DFT results

| Crystal | Symmetry | Case | Theory | Remark | Result |
|---|---|---|---|---|---|
| adsorbed CO₂ on Al-terminated θ-CuAl₂(001) | - | - | detailed balance with unit sticking on RPBE//rev-vdW-DF2 | the same calculation in rev-vdW-DF2 missed its lab check on binding energies | log10 of the desorption rate constant in s⁻¹ at 200 °C 9.5; log10 of the desorption rate constant in s⁻¹ at 300 °C 10.7; log10 of the desorption rate constant in s⁻¹ at 400 °C 11.5 |
| adsorbed SiHN(C(CH₃)(NCH₃))(CH₃) on the (111) surface of iridium | - | - | r2SCAN+rVV10//rev-vdW-DF2 | the same calculation in rev-vdW-DF2 missed its lab check | ΔE_form (ref. CH₄(g), NH₃(g), SiH₄(g), H₂(g)) 0.93 eV |
| isolated neutral Ar–Fe atom pair | - | b = 0 trajectory on the lowest electronic state found, as a function of relative translational energy | scalar-relativistic MP2 | not checked against measurements | r_min at 3 eV 1.824 Å; r_min at 30 eV 1.192 Å; r_min at 100 eV 0.902 Å; r_min at 300 eV 0.693 Å; r_min at 1000 eV 0.4835 Å; r_min at 3000 eV 0.3241 Å |
| IGZO | P2/m | interstitial As diffusion, with its cations ordered, path: the lowest for long-range travel along one line, charge +3 | DFT (r2SCAN) | not checked against measurements | migration energy 1.49 eV |
| gaseous ethylmethylamine (HNEtMe) | - | N atom (bonded to H and 2 C), single molecule in vacuum | HSE06 ΔSCF on r2SCAN+rVV10 geometries | - | N 1s binding energy (referenced to the vacuum level, calibrated to one measured line) 404.65 eV; N 1s BE shift from N with 3 bonded H neighbors in NH₃ vapor -0.87 eV |
| amorphous In-Ga-Zn-O (In:Ga:Zn = 1:1:4) | - | O atom (neighbours Ga at 1.86 Å (which has 4 O), Zn at 2.07 Å (4 O), Zn at 2.09 Å (4 O), In at 2.19 Å (5 O); 2.15 Å from the defect) at an O vacancy (charge 0; the missing O was bonded to 1 In, 1 Ga and 1 Zn; nearest metals In at 1.9 Å, Zn at 2.0 Å, Ga at 2.0 Å, Zn at 3.2 Å and Zn at 3.3 Å) | HSE06 ΔSCF on r2SCAN geometries | not checked against measurements; a learned potential made the glass; it may ionize in a larger cell | O 1s chemical shift in binding energy, referenced to the average of all O sites in the defect-free film 0.45 eV |
| the reaction AlH(CH3)Br* → Al(CH3)Br* + H* on Al/Sc-terminated Al3Sc(111) | - | - | optB88-vdW//rev-vdW-DF2 | the same calculation in rev-vdW-DF2 missed its lab check | forward barrier Ea,fwd, referenced to the adsorbed reactant 0.02 eV; apparent activation barrier, referenced to the gas-phase reactant -1.76 eV |
| one Re atom on free-standing monolayer h-BN with a single B vacancy whose 3 rim atoms are replaced by O | - | - | r2SCAN+rVV10 | this method missed its lab check; a second code binds it more weakly | binding energy at the most stable site, relative to the free atom (positive = bound) 0.55 eV |
| bare Ru(0001) | - | reaction [C5H7N2]* + Ru(tmm)(CO)3 → [C5H7N2]Ru(tmm)(CO)2* + CO (Ru(tmm)(CO)3 = tricarbonyl(trimethylenemethane)ruthenium) at a full inhibitor layer of 1,3-dimethylimidazol-2-ylidene (bound by IMe → C5H7N2* + ½ H2; 3.8 per nm²), 1.57 nm² cell | optB88-vdW//r2SCAN+rVV10 | not checked against measurements; from a constrained structure, not a true saddle | transition-state energy referenced to the reactants at infinite separation 3.84 eV; surface reaction barrier starting from the adsorbed state 4.48 eV |
| formation of the O⁺ fragment ion from gaseous MoOCl₃⁺ by neutral loss of MoCl₃ | - | - | ωB97M-V//ωB97X-D3(BJ) | not checked against measurements | dissociation energy (T = 0 K) 10.75 eV |
| amorphous SiO2 with 4.1 OH per nm² | - | reaction OctPO3H2 → C8H18O3P* + H* (by O-H scission, opening one of the surface's Si-O bonds; OctPO3H2 = octylphosphonic acid), 2.90 nm² cell | r2SCAN+rVV10 | one patch of a glass that a learned potential made; the slab has a lower form | length of the new H-O bond in the product 0.97 Å; length of the new O-Si bond in the product 1.63 Å |
| Ni2In-type Zr₂Al | - | DFT-r2SCAN optimised crystal structure | hybrid DFT (HSE06) | - | resistivity–mean free path product for transport along a, constant-λ approximation 16.1 ×10⁻¹⁶ Ω m²; ρ₀λ product along c (constant mean free path approximation) 9.79 ×10⁻¹⁶ Ω m²; ρλ product (constant mean free path, from the direction-averaged conductivity) 13.3 ×10⁻¹⁶ Ω m² |
| rhodium | Fm3̄m | Ni solute atom at the (111) surface, vicinal (332) face without reconstruction, 12.3 Å terraces separated by close-packed B ledges (triangular microfacets), one Ni solute per 8.0 Å of ledge, incorporated in place of an edge Rh atom | LDA on rescaled PBEsol geometries | - | μ(Ni) 0.0 μB |
| rhombohedral aluminum fluoride | - | Co at the Al position (CoAl) | hybrid DFT (HSE06) | this method missed its lab check on levels | free-to-bound emission linewidth at 300 K (electron capture in charge state 0) 0.86 eV |
| amorphous In-Ga-Zn oxide (In:Ga:Zn = 3:1:1) | - | O atom (bonded to 3 In; 2.77 Å from the defect) at an O vacancy holding one H (charge +1; as H on metal; the missing O was bonded to 2 In, 1 Ga and 1 Zn; nearest metals Ga at 1.9 Å, In at 2.4 Å, In at 2.5 Å, Zn at 2.6 Å and In at 3.4 Å) | HSE06 on r2SCAN geometries | such values missed their lab check; a learned potential made the glass | C_Q (e²qQ/h) of ¹⁷O 5.21 MHz |
| non-crystalline In-Ga oxide of metal composition In:Ga = 1:1 | - | O atom (bonded to 2 In and 2 Ga; to 2 In and 1 Ga without the defect; 2.58 Å from the defect) at interstitial H (charge -1; as H on metal; nearest metals In at 1.9 Å, In at 2.0 Å, Ga at 2.6 Å, In at 2.9 Å and Ga at 3.4 Å) | HSE06 on r2SCAN geometries | such values missed their lab check; a learned potential made the glass; usually not the lowest form at this charge; includes a lasting rearrangement of the glass | C_Q (e²qQ/h) of ¹⁷O -2.90 MHz |